formula	case	functional	remark	result
clean Ru(0001) surface	reaction Ru(EtCp)(dmpd) → C14H19Ru* + H* (by C-H scission; Ru(EtCp)(dmpd) = (2,4-dimethylpentadienyl)(ethylcyclopentadienyl)ruthenium) at a full inhibitor layer of acetic acid (bound by AcOH → C2H3O2* + ½ H2; 7.6 per nm²), less one molecule per cell,, 1.57 nm² surface unit cell	r2SCAN+rVV10	not checked against measurements; a product has no bond to the surface, and might desorb	reaction energy from the separated reactants to the adsorbed products 0.44 eV
the reaction N2* → 2 N* on Mo(110)	-	RPBE//rev-vdW-DF2	not checked against measurements	surface reaction energy ΔE, each adsorbate in its own cell -2.01 eV